{"compound": "MnFe₅Pt₂", "space_group": "Pmmm", "method": "PBEsol", "formation enthalpy [eV/atom]": -0.01}
{"compound": "K₂YAsO₄", "space_group": "P2/m", "method": "LAK", "remark": "doubtful: it includes the strain energy of another functional's geometry", "formation enthalpy [eV/atom]": -2.10}
{"compound": "La2Y2O4I3Br", "space_group": "I4mm", "method": "optB88-vdW", "formation enthalpy [eV/atom]": -3.24}
{"compound": "Ca₂Pb₂SbPAs₂", "space_group": "P1", "method": "PBEsol", "formation enthalpy [eV/atom]": -0.30}
{"compound": "Sc₄In₂GaN₇", "space_group": "I4mm", "method": "PBEsol", "formation enthalpy [eV/atom]": -1.13}
{"compound": "UPd₄Al", "space_group": "F4̄3m", "method": "r2SCAN", "remark": "doubtful: a missing or small moment may come from starting with too little spin, or none", "formation enthalpy [eV/atom]": -0.32}
{"compound": "Ba₃Ag₂P₄", "space_group": "C2/m", "method": "PET-OMat-S (machine-learned potential)", "formation enthalpy [eV/atom]": -0.71}
{"compound": "Sn₄SSeTe₂", "space_group": "Cmmm", "method": "PET-OMAD-S (machine-learned potential)", "formation enthalpy [eV/atom]": -0.32}
{"compound": "In₆MoO₁₂", "space_group": "R3̄", "method": "PBEsol", "formation enthalpy [eV/atom]": -1.73}
{"compound": "C₇H₄BrNS", "space_group": "P2₁", "method": "r²SCAN+D3(BJ)-ATM", "formation enthalpy [eV/atom]": 0.02}
{"compound": "TaTiCu", "space_group": "P4/nmm", "method": "r2SCAN", "formation enthalpy [eV/atom]": 0.00}
{"compound": "HfScCu₂Si₂", "space_group": "P2₁/m", "method": "PBEsol", "formation enthalpy [eV/atom]": -0.68}